DFT results

Q: What does r2SCAN give for Ru substituting for W at the (114)[1-10] symmetric tilt grain boundary in C11b WSi2 (substituting for W 2.5 Å from the boundary plane, one solute atom per 0.82 nm²) (remark: not checked against measurements)?
A: The solute segregation energy, referenced to a substitutional site in bulk WSi<sub>2</sub> (negative values favour segregation) is -0.65 eV.

Q: What does PBEsol give for W-site Cu at the commensurate WSi<sub>2</sub>(110)/TaN(0001) heterointerface, with tetragonal WSi<sub>2</sub> and Ta-terminated TaN of WC type (one solute atom per 0.71 nm², matched at 4:9 surface cells, rotated by 0.2°, TaN strained by 3.1% and 2.3%) (remark: not checked against measurements; an idealized interface, with no sites tried inside the TaN)?
A: The segregation energy at the most stable site, relative to a substitutional site in bulk WSi<sub>2</sub> (negative = favorable segregation) is -2.31 eV.

Q: What does r2SCAN give for W replacing Si at the coincidence heterointerface of the tetragonal polymorph of WSi<sub>2</sub>, (110) face, and the Ti-terminated (111) face of TiN (substituting on the most compressed Si site, one antisite atom per 0.71 nm², matched at 4:9 surface cells, rotated by 0.2°, TiN strained by 1.2% and 0.4%) (remark: not checked against measurements; an idealized interface, with no sites tried inside the TiN)?
A: The solute segregation energy, referenced to a substitutional site in bulk WSi<sub>2</sub> (negative values favour segregation) is -0.99 eV.